| Crystal | Case | Functional | Remark | Result |
|---|---|---|---|---|
| aqueous [NbO(O2)2(H2O)2]⁻ | roughly pentagonal bipyramidal, singlet, ligand bound by 4 O; ligand, in any protonation state: peroxide | B3LYP-D4/C-PCM with no outer waters | - | highest harmonic wavenumber 3841 cm-1 |
| bare W(110) | bis(diethylamino)silane adsorbed on a full inhibitor layer of butanethiol (bound by BuSH → C4H9* + S* + ½ H2; 2.7 per nm²), less one molecule per cell,, 1.48 nm² cell | transition-state theory on rev-vdW-DF2//r2SCAN+rVV10 | not checked against measurements; with estimated vibrations | Arrhenius activation energy of molecular desorption (250 °C) 2.72 eV; log10 of the rate constant of molecular desorption in s⁻¹ (150 °C) -11.9; log10 of the rate constant of molecular desorption in s⁻¹ (250 °C) -5.7; log10 of the rate constant of molecular desorption in s⁻¹ (350 °C) -1.5 |